DFT results

According to MS-PBEl, the (110) surface of Ir5Pt [P4/mmm] (film 7.7 angstroms in thickness) (remark: doubtful: it includes the strain energy of another functional's geometry) has a specific surface energy of 3.10 J/m².
At the PET-MAD-S 1.6+D3(BJ) (machine-learned potential) level, the (10-10) surface of CsK2At3 [P-3m1] (film 18.1 angstroms in thickness) shows a specific surface energy of 0.28 J/m².
According to HSE06 hybrid DFT, the (110) surface of Ti5In4Ga [P4/mmm] (film 6.2 angstroms in thickness) (remark: doubtful: it includes the strain energy of another functional's geometry) has a specific surface energy of 1.52 J/m².
At the HSE06 hybrid DFT level, the (11-20) surface of Ce2O2S [P-3m1] (film 7.8 angstroms in thickness) (remark: doubtful: it includes the strain energy of another functional's geometry) shows a specific surface energy of 0.80 J/m².
According to PET-MAD-S 1.6 (machine-learned potential), the (100) surface of CaZnGa3 [I4mm] (film 4.1 angstroms in thickness) has a specific surface energy of 0.92 J/m².
At the HSE03+SOC level, the (11-20) surface of GaAl3N3As [P3m1] (6.5 Å film) (remark: doubtful: it includes the strain energy of another functional's geometry) shows a specific surface energy of 0.64 J/m².
According to r2SCAN meta-GGA, the (11-20) surface of Li2UN2 [P-3m1] (3.4 Å film) has a specific surface energy of 0.97 J/m².
According to GGA-PBEsol, the (11-20) surface of Hf3ZrBi2As2 [P3m1] (film 9.8 angstroms in thickness) has a specific surface energy of 1.53 J/m².
At the r2SCAN meta-GGA level, the (101) surface of IrIn2 [I4/mcm] (film 8.5 angstroms in thickness) shows a specific surface energy of 0.85 J/m².
According to r2SCAN meta-GGA, the (11-20) surface of Ni3Si4 [R-3m] (film 9.0 angstroms in thickness) has a specific surface energy of 1.76 J/m².
According to r2SCAN meta-GGA, the (11-20) surface of MoRu4Co [P-6m2] (film 8.1 angstroms in thickness) has a specific surface energy of 2.93 J/m².
According to optB88-vdW, the (100) surface of Zr2IrPtSi2 [Pmn21] (5.8 Å film) (remark: doubtful: it includes the strain energy of another functional's geometry) has a specific surface energy of 2.43 J/m².
At the DFT-LDA level, the (11-20) surface of strontium hexafluorotitanate [R-3m] (film 10.7 angstroms in thickness) (remark: doubtful: it includes the strain energy of another functional's geometry) shows a specific surface energy of 0.37 J/m².
According to HSE06 hybrid DFT, the (11-20) surface of RbTmO2 [R-3m] (film 3.4 angstroms in thickness) (remark: doubtful: it includes the strain energy of another functional's geometry) has a specific surface energy of 0.04 J/m².
At the PET-MAD-S 1.6 (machine-learned potential) level, the (100) surface of TaNb10 [C2/m] (film 16.2 angstroms in thickness) shows a specific surface energy of 2.39 J/m².
According to LDA+SOC, the (10-10) surface of PdAuSb2 [P-3m1] (3.7 Å film) has a specific surface energy of 0.59 J/m².